DFT results

Q: What does HSE06 give for Fe incorporated on the Co sublattice (Fe_Co) (10-fold site) in tetragonal ThCo₉Si₂ (I4₁/amd, #141) (1 out of 18) (remark: doubtful: the cell isn't fully relaxed)?
A: The DOS within ~0.4 eV of EF is 0.290 states/eV per atom, the spin polarization near the Fermi level is 23.36 %, the total spin magnetic moment of the cell is 33.01 μB and the highest spin magnetic moment among all atomic sites is 3.188 μB.